First-principles data

Ag1 Ba1 Bi1 Sr1 (110) surface (F4̄3m), slab thickness = 5.7 Å; r²SCAN+SOC; calculated band gap: 0.22 eV
Al1 Au1 (P4/nmm), V_Au (q = 0), supercell size: 32 atoms, chemical potential limit: Al-rich; DFT (r2SCAN); formation energy: 0.55 eV